According to r2SCAN, Ruddlesden-Popper Ba2SnO4 in I4/mmm has a vibrational free energy (50 K) of 49 meV/atom, a vibrational free energy (100 K) of 46 meV/atom, a vibrational free energy (200 K) of 32 meV/atom, a vibrational free energy (298 K) of 9 meV/atom, a vibrational free energy (600 K) of -101 meV/atom and a vibrational free energy (1000 K) of -305 meV/atom.
At the r2SCAN level, MgSeO3 in #62 shows a mean longitudinal polar phonon of 69 meV.
According to r2SCAN+SOC, negative charge carriers (e⁻) in Sr2CrN3 in #2 (remark: The undoped crystal's own electrons and holes change the coefficient by 10 μV/K or more up to 10¹⁹ per cm³ at 900 K, and the second set's often at heavier doping and lower temperature too. Those values hang on the gap, and on giving electrons and holes the same relaxation time. r2SCAN usually makes a gap too narrow. HSE06 gives these bands a gap of 1.94 eV) has a Seebeck coefficient at 900 K (doping 1e+18 per cm³) of -434 μV/K, a Seebeck coefficient at 900 K (doping 1e+19 per cm³) of -510 μV/K, a Seebeck coefficient at 900 K (doping 1e+20 per cm³) of -347 μV/K and a Seebeck coefficient at 900 K (doping 1e+21 per cm³) of -154 μV/K.
According to r2SCAN, γ-AlH3 (T = 300 K) has a lattice thermal conductivity (a) of 8.4 W/(m K), a lattice thermal conductivity (b) of 12 W/(m K) and a lattice thermal conductivity (c) of 24 W/(m K).
At the r2SCAN+U+rVV10 and HSE06 level, CoMnS2 in #115 shows an elastic constant (C11) of 68.4 GPa, an elastic constant (C12) of 59.2 GPa, an elastic constant (C13) of 24.3 GPa, an elastic constant (C33) of 22.9 GPa, an elastic constant (C44) of 20.4 GPa and an elastic constant (C66) of 46.9 GPa.
According to r2SCAN, Hf2(PO4)2(SO4) in #9 has a largest longitudinal e of 0.16 C/m², a largest longitudinal d of 1.2 pC/N, a largest shear d of 2.2 pC/N, a size of hydrostatic d of 0.4 pC/N, a largest longitudinal g of 17.4 mV m/N and a largest thickness coupling k2 of 0.2 %.
At the r2SCAN level, Ca3MgS4 in P4/mmm shows a rms displacement along one axis at 298 K (Ca) of 0.087 Å, a rms displacement along one axis at 298 K (Mg) of 0.168 Å and a rms displacement along one axis at 298 K (S) of 0.096 Å.
At the r2SCAN level, Pd2In2O7 in Fd-3m shows a highest phonon frequency of 738 cm-1, a mean phonon frequency of 385 cm-1, a Debye temperature of the mean phonon frequency of 739 K, a widest phonon gap of 65 cm-1, a zero point energy of 71.6 meV/atom and an isochoric specific heat at 298 K of 0.365 J/(g K).
According to r2SCAN+rVV10, SbN2F5 in #71 has a highest phonon frequency of 2414 cm-1.
According to HSE06+SOC, electrons in PdSe2O5 in C2/c has a Seebeck coefficient at 900 K (doping 1e+18 per cm³) of -740 μV/K, a Seebeck coefficient at 900 K (doping 1e+19 per cm³) of -542 μV/K, a Seebeck coefficient at 900 K (doping 1e+20 per cm³) of -343 μV/K and a Seebeck coefficient at 900 K (doping 1e+21 per cm³) of -144 μV/K.
At the r2SCAN+SOC level, ordered Cd0.2Zn0.8Se in #119 shows a undoped Seebeck coefficient with scattering by density of states (900 K) of -821 μV/K.
According to r2SCAN, La2Pt2O5 in #84 (T = 600 K) has a frequency below which heat is carried (50%) of 55 cm-1 and a frequency below which heat is carried (90%) of 138 cm-1.
According to r2SCAN, cubic NaClO3 has a largest Pockels coefficient of 0.24 pm/V, a largest n3r of 0.86 pm/V, a largest n3r over the permittivity along the field of 0.17 pm/V and a refractive index of 1.525. In the lab, it shows a refractive index of 1.5151 (G0_3, at 589 nm).
At the r2SCAN+SOC level, holes in the valence band of Rb2ThF6 in #189 (remark: The holes are so heavy that they may hop rather than move in bands, which the calculation assumes) shows a highest power factor over relaxation time (300 K) of 12 ×10¹⁰ W/(m K² s), a highest power factor over relaxation time (600 K) of 14 ×10¹⁰ W/(m K² s) and a highest power factor over relaxation time (900 K) of 14 ×10¹⁰ W/(m K² s).
At the r2SCAN level, MgPd6Bi in #123 shows a plasma energy (a) of 4.1 eV and a plasma energy (c) of 3.9 eV.
At the r2SCAN level, MgMnIn4S8 in #160 shows a mean phonon frequency of 197 cm-1, a Debye temperature of the mean phonon frequency of 378 K, a widest phonon gap of 8 cm-1, a zero point energy of 36.7 meV/atom and an isochoric specific heat at 298 K of 0.402 J/(g K).
According to r2SCAN, SrScIrO6 in #149 (T = 600 K) has a median free path (heat carriers) of 8.6 nm, a median speed (heat carriers) of 2.3 km/s and a median lifetime (heat carriers) of 3.6 ps.
At the r2SCAN level, ordered Mg0.5Zn0.5S in #122 (T = 300 K) shows a lattice thermal conductivity within one 100 nm grain (a) of 6.0 W/(m K), a lattice thermal conductivity within one 100 nm grain (b) of 6.0 W/(m K) and a lattice thermal conductivity within one 100 nm grain (c) of 6.2 W/(m K).
According to r2SCAN+rVV10, Ba2SnSe3F2 in #62 has a rms displacement at 298 K (Se, a) of 0.109 Å, a rms displacement at 298 K (Se, b) of 0.111 Å, a rms displacement at 298 K (Se, c) of 0.112 Å, a rms displacement at 298 K (F, a) of 0.115 Å, a rms displacement at 298 K (F, b) of 0.114 Å and a rms displacement at 298 K (F, c) of 0.115 Å.
At the r2SCAN level, Cs3VO(CO3)(O2)2 in #8 (remark: signs depend on the cell's orientation) shows a Pockels coefficient (r42) of -1.36 pm/V, a Pockels coefficient (r21) of 1.22 pm/V, a Pockels coefficient (r23) of -1.22 pm/V and a Pockels coefficient (r53) of -1.10 pm/V.
At the r2SCAN level, YF3 in P63/m (at 300 K) shows a lattice thermal conductivity within one 100 nm grain (a) of 3.9 W/(m K), a lattice thermal conductivity within one 100 nm grain (b) of 3.9 W/(m K) and a lattice thermal conductivity within one 100 nm grain (c) of 7.9 W/(m K).
At the r2SCAN+U+rVV10 level, MnF4 in #14 shows a mean on site force constant (Mn) of 630 N/m and a mean on site force constant (F) of 182 N/m.
According to r2SCAN+rVV10 and r2SCAN, SrAg2SnSe4 in I222 has a largest longitudinal e of 0.05 C/m², a largest longitudinal d of 1.5 pC/N, a largest shear d of 9.8 pC/N, a size of hydrostatic d of 0.0 pC/N, a largest longitudinal g of 11.7 mV m/N and a largest thickness coupling k2 of 0.0 %.
At the r2SCAN level, Mg2MnSc2S6 in #12 (T = 600 K) shows a median free path (heat carriers) of 11 nm, a median speed (heat carriers) of 3.4 km/s and a median lifetime (heat carriers) of 2.9 ps.